First-principles data

F-terminated α-Al2O3(0001) (15.3 F/nm²), reaction Al* + F* + Al(CH3)3(g) → Al(CH3)* + AlF(CH3)2(g) at a top Al atom (originally bonded to 3 O and 3 F), surface area of 1.37 nm² per cell by rev-vdW-DF2//r2SCAN+rVV10 (remark: not checked against measurements) => reaction energy of the ligand's uptake 0.76 eV
α-AlF3(11-20), reaction Al* + F* + Al(CH3)3(g) → Al(CH3)* + AlF(CH3)2(g) at a top Al atom (originally bonded to 5 F), 1.39 nm² cell by rev-vdW-DF2//r2SCAN+rVV10 (remark: not checked against measurements) => reaction energy of the ligand's uptake -0.35 eV